F-Si(100) surface (2×1, 1 F on each dimer atom), etch step (*Si)2(*SiF)SnF + F2(g) → (*Si)2SnF2 + *SiF2 (F2 breaking the Sn-Si dimer bond; Sn in place of the reacting Si atom), lateral cell size: 1.18 nm²; r2SCAN+rVV10; zero-point correction to the reaction energy (from the separated reactants to the product) 0.07 eV
α-cristobalite SiO2(101) with single silanols (one OH per surface Si) at 4.9 per nm², reaction O-Ru(C5H5)* + O3 → O-Ru(C5H5O3)* (oxidant's insertion; following O-H* + RuCp2 → O-Ru(C5H5)* + CpH; the grafted Ru is bonded to one O and one OH of the surface), 1.63 nm² simulation cell; r2SCAN+rVV10; zero-point correction to the reaction energy (from the separated reactants to the product) 0.14 eV